First-principles data

At the rev-vdW-DF2//r2SCAN+rVV10 level, the reaction Hf* + 4 F* + 4 Si(CH3)3(OCH3)(g) → Hf vacancy + Hf(OCH3)4(g) + 4 SiF(CH3)3(g) at a top Hf atom (originally bonded to already come out onto the surface, 6.3 Å from its site, and has 6 F) on fluorinated (-111) surface of monoclinic HfO2 with 18.3 F atoms per nm² (surface: rebuilt, cell area: 1.31 nm²) (remark: r2SCAN+rVV10 missed its lab check on which materials etch; the surface has many rebuilt forms, and lower ones may exist; the surface is metastable, as it has a lower form) shows an overall reaction energy per atom removed of 2.01 eV.

According to RPBE//r2SCAN+rVV10, the reaction Al* + 3 F* + 2 HBr(g) → Al vacancy + AlFBr2(g) + 2 HF(g) at a top Al atom (originally bonded to 5 F) on amorphous-phase AlF3 (surface area of 1.39 nm² per cell) (remark: r2SCAN+rVV10 missed its lab check on which materials etch; one site of one small amorphous model) has an overall reaction energy per atom removed of 2.82 eV.

According to rev-vdW-DF2//r2SCAN+rVV10, the reaction In* + 3 F* + Zn(C2H5)2(g) → In vacancy + InF2(C2H5)(g) + ZnF(C2H5)(g) at a top In atom (originally bonded to 6 F) on InF3 surface with (01-12) orientation (surface area of 1.17 nm² per cell) (remark: r2SCAN+rVV10 missed its lab check on which materials etch) has an overall reaction energy per atom removed of 3.38 eV.

At the ωB97M-V//r2SCAN+rVV10 level, the reaction Hf* + 4 F* + 3 Hacac(g) → Hf vacancy + HfF(acac)3(g) + 3 HF(g) at a top Hf atom (originally bonded to 6 F) on HfF4 surface with (100) orientation (surface area of 1.52 nm² per cell) (remark: r2SCAN+rVV10 missed its lab check on which materials etch) shows an overall reaction energy per atom removed of 3.12 eV.

At the RPBE//r2SCAN+rVV10 level, the etch reaction ZrF4(s) + HCOOH(g) → ZrF3(HCOO)(g) + HF(g) of bulk ZrF4 in C2/c (remark: only r2SCAN+rVV10 has a lab check's verdict) shows an overall reaction energy per atom removed of 0.81 eV.

According to RPBE//r2SCAN+rVV10, the reaction Hf* + 4 F* + 4 Si(CH3)3(OCH3)(g) → Hf vacancy + Hf(OCH3)4(g) + 4 SiF(CH3)3(g) at a top Hf atom (originally bonded to 5 F and 1 O) on amorphous HfO2 with 6.7 F/nm² (surface area of 1.19 nm² per cell) (remark: r2SCAN+rVV10 missed its lab check on which materials etch; one patch of a glass that a learned potential made; the surface is metastable, as it has a lower form) has an overall reaction energy per atom removed of 1.16 eV.

At the RPBE//r2SCAN+rVV10 level, the reaction Al* + 3 F* + 2 SiH4(g) → Al vacancy + AlH2F(g) + 2 SiH3F(g) at a top Al atom (originally bonded to 4 F and 2 O) on amorphous-phase AlOF (surface: rebuilt, cell area: 1.39 nm²) (remark: r2SCAN+rVV10 missed its lab check on which materials etch; one site of one small amorphous model) shows an overall reaction energy per atom removed of 4.18 eV.

At the r2SCAN+rVV10 level, the reaction Ir* + 2 HCl(g) + PMe3(g) → IrCl2(PMe3)(g) + H2(g) at the added Ir atom (originally bonded to 3 Ir) on adatom on Ir(111) (surface area of 1.59 nm² per cell) (remark: not checked against measurements) shows an overall reaction energy per atom removed of -1.47 eV.

According to rev-vdW-DF2//r2SCAN+rVV10, the reaction Mg* + 2 F* + 2 CH4(g) → Mg vacancy + Mg(CH3)2(g) + 2 HF(g) at a top Mg atom (originally bonded to 5 F) on MgF2 surface with (110) orientation (surface area of 1.58 nm² per cell) (remark: r2SCAN+rVV10 missed its lab check on which materials etch) has an overall reaction energy per atom removed of 9.55 eV.

According to r2SCAN+rVV10, the reaction Y* + 3 HCl(g) + TMEDA(g) → Y vacancy holding 3 H + YCl3(TMEDA)(g) (TMEDA = tetramethylethylenediamine) at a top Y atom (originally bonded to 5 O) on bare bixbyite-type Y2O3(111) (surface area of 1.94 nm² per cell) (remark: not checked against measurements) has an overall reaction energy per atom removed of -2.70 eV.

At the r2SCAN+rVV10 level, the reaction In* + 3 F* + 3 Hacac(g) → In vacancy + In(acac)3(g) + 3 HF(g) at a top In atom (originally bonded to 3 O and 3 F) on fluorinated bixbyite In2O3(111), with 3.4 F per nm² (1.78 nm² cell) (remark: this method missed its lab check on which materials etch) shows an overall reaction energy per atom removed of 4.96 eV.

According to ωB97M-V//r2SCAN+rVV10, the reaction Al* + 3 HCOOH(g) → Al vacancy holding 3 H + Al(HCOO)3(g) at a top Al atom (originally bonded to 3 O) on pristine α-Al2O3(0001) (surface area of 1.37 nm² per cell) (remark: r2SCAN+rVV10 missed its lab check on which materials etch) has an overall reaction energy per atom removed of -2.05 eV.